Calculated properties

ZrNi₃Zn₂ (P-3m1), indium-for-zinc substitution (InZn) (next to 8 Ni), 25% In substitution by DFT-r2SCAN -> average DOS within approximately ±0.4 eV of the Fermi level 0.604 states/eV per atom
Ru₅Co (P-3m1), silver-for-ruthenium substitution (AgRu) (site 5 of 5), 10% Ag substitution by DFT-PBEsol (remark: doubtful) -> average DOS within approximately ±0.4 eV of the Fermi level 0.924 states/eV per atom, total spin magnetic moment of the cell 2.282 Bohr magnetons, largest single-site spin moment (m_max) 1.226 Bohr magnetons
Au₂Ag₇PdSn₂ (Cm) by MS-PBEl -> average DOS within approximately ±0.4 eV of the Fermi level 0.286 states/eV per atom
FeNiAs (P31m) by DFT-PBEsol (remark: not the ground state) -> average DOS within approximately ±0.4 eV of the Fermi level 0.804 states/eV per atom, spin polarisation of the electronic states near the Fermi level -51.45 %, largest single-site spin moment (m_max) 1.536 Bohr magnetons